Computed values

1. (1 1 0)-oriented C54 TiSi2 surface, 4.1 Å thick: optB88-vdW (remark: doubtful: it includes the strain energy of another functional's geometry) γ_surf 1.97 J m-2
2. Y3Sc4N7 (space group I4mm, tetragonal): PBEsol Hill shear modulus 141.2 GPa, E_Hill 338.2 GPa, second-order elastic constant C11 374.1 GPa, second-order elastic constant C12 91.85 GPa, second-order elastic constant C13 91.47 GPa
3. Ti3Pd4 (space group R-3, rhombohedral), neutral Pd vacancy (V(Pd)) (8-fold site), 28-atom host supercell: r2SCAN N(E) within ~0.4 eV of EF 0.958 states/eV per atom
4. 6H-SiC (space group P63mc), Ge substituting for C (site 3 of 3), 1 in 24: r2SCAN energy of substitution 5.21 eV
5. B20 NiSi, Pd replacing Si (Pd(Si)), 1 of 16 replaced: HSEsol N(E) within ~0.4 eV of EF 0.201 states/eV per atom
6. Zr2Pd9Zn (space group P4/mmm, tetragonal), Ag replacing Pd (Ag(Pd)) (site 4 of 4), 1 of 36 replaced: MACE-MPA-0 (machine-learned potential) energy of substitution 0.64 eV
7. MgB4 (space group Pnma, orthorhombic), Cl replacing B (Cl(B)) (5-fold site), 1 of 32 replaced: HSE06 computed maximum gap around the Fermi energy 1.016 eV, computed occupied-unoccupied gap 1.016 eV
8. Rb2Mg3GeP4 (space group C222, orthorhombic), S replacing P (S(P)), 1 of 16 replaced: PBEsol (remark: doubtful: the cell isn't fully relaxed) net magnetic moment of the simulation cell (spin only) 0.976 Bohr magnetons, maximum site-projected spin moment 0.154 Bohr magnetons
9. MgCd4HgS6 (space group Cm, monoclinic), neutral S vacancy (V(S)) (site 2 of 6), 36-atom host supercell: PBEsol0 computed maximum gap around the Fermi energy 2.683 eV, computed occupied-unoccupied gap 2.683 eV
10. (0 1 0)-oriented Hf3Rh2CuGaAl2 surface (space group Amm2, orthorhombic), 12.4 Å thick: r2SCAN avg. NN distance rNN 2.607 Å, slab thickness between the outermost nuclei 10.76 Å, minimum atomic pair distance r_min 2.501 Å
11. Pd3Te2Se2 (space group Cm, monoclinic): optB88-vdW computed VBM–CBM gap 0.00 eV
12. (1 0 0)-oriented TiV2Mn surface (space group Immm, orthorhombic), 8.8 Å thick: r2SCAN (remark: doubtful) magnetization M 0.58 μB/atom